{"compound": "hexagonal Zr4ZnGaC2", "space_group": "P-6m2, #187", "method": "SevenNet-l3i5 (machine-learned potential)", "bulk modulus [GPa]": 121}
{"compound": "BaZnO2", "space_group": "Pna21", "system": "(010) surface, 3.7 Å film", "method": "HSE06", "ionization potential [eV]": 4.42}
{"compound": "rock-salt InAs", "space_group": "Fm-3m", "system": "Cu substituting for In, 1 in 16", "method": "PBEsol", "density of states within about 0.4 eV of the Fermi level [states/eV per atom]": 0.540}
{"compound": "ZrNb2N", "space_group": "P4/nmm", "system": "(101) surface, 9.4 Å film", "method": "HISS", "remark": "doubtful: it includes the strain energy of another functional's geometry", "surface energy [J/m2]": 2.60}
{"compound": "monoclinic Hf2ZrTaSe8", "space_group": "Pm, #6", "method": "r2SCAN+D3(BJ)", "volume [Å³/atom]": 24.3}
{"compound": "tetragonal Ni8Cu", "space_group": "I4/mmm, #139", "method": "EAM (force field)", "shear modulus (Hill average) [GPa]": 84.60, "Young's modulus (Hill average) [GPa]": 218.6, "elastic constant C11 [GPa]": 312.5, "elastic constant C12 [GPa]": 70.15, "elastic constant C13 [GPa]": 142.5, "elastic constant C33 [GPa]": 239.7}
{"compound": "orthorhombic BaMgO2", "space_group": "Pnma, #62", "system": "(010) face, 8.7 Å film", "method": "HSE06", "remark": "doubtful: it includes the strain energy of another functional's geometry", "surface energy [J/m2]": 1.16}
{"compound": "RhGaSb", "space_group": "F-43m", "system": "(110) surface, 10.8 Å film", "method": "EV93", "work function [eV]": 4.10}
{"compound": "monoclinic KAsF6", "space_group": "C2/m, #12", "system": "(010) face, 11.5 Å film", "method": "r2SCAN+D4+SOC", "ionization potential [eV]": 10.01}
{"compound": "hexagonal Pt3Sn", "space_group": "P63/mmc, #194", "system": "(0001) face, 9.2 Å film", "method": "r2SCAN", "calculated band gap [eV]": 0.00}
{"compound": "trigonal CoNi2Ga6", "space_group": "P-3m1, #164", "method": "MACE-MPA-0 (machine-learned potential)", "volume [Å³/atom]": 15.4}
{"compound": "monoclinic Ag7CuAu", "space_group": "Cm, #8", "method": "r2SCAN+SOC", "density of states within about 0.4 eV of the Fermi level [states/eV per atom]": 0.255, "energy of mixing from Ag7Cu2 and Ag7Au2 in the C2/m structure [meV/atom]": -0.855}
{"compound": "trigonal NaGeBiTe3", "space_group": "P3m1, #156", "system": "neutral point defect v_Bi, 24-atom cell", "method": "r2SCAN", "remark": "doubtful: the moment doesn't fit the electron count, so bands are partly filled on this k-mesh", "net spin moment of the cell [μB]": 0.565, "largest spin moment on one atom [μB]": 0.122}
{"compound": "rhombohedral VMo4", "space_group": "R-3m, #166", "system": "(0001) face, 8.9 Å film", "method": "HSE06", "density of states within about 0.2 eV of the Fermi level [states/eV per atom]": 0.691}
{"compound": "trigonal Mg4Rh2Ag3", "space_group": "P-3m1, #164", "system": "(10-10) face, 7.7 Å film", "method": "LDA", "remark": "doubtful: it includes the strain energy of another functional's geometry", "surface energy [J/m2]": 1.79}
{"compound": "Rh3Ni4", "system": "film, in (001) orientation,, about 12 Å thick ({100} on the underlying cubic axes), with Ru for the outermost Rh", "method": "r2SCAN", "remark": "doubtful", "work function [eV]": 5.09}